We ran PBE+D3(BJ) on SnSb2O6 (R3) (uniaxial [11-20] strain of +0.5%) and found that its unit cell dimension c is 14.74 Å, its D_calc is 5.630 g/cm³, its mean nearest-neighbour distance is 2.046 Å, its shortest Sn–neighbor distance in the first coordination shell is 2.057 Å, its first-shell Sn bond distance (max.) is 2.209 Å and its average strain perpendicular to the loading direction is -0.216 %.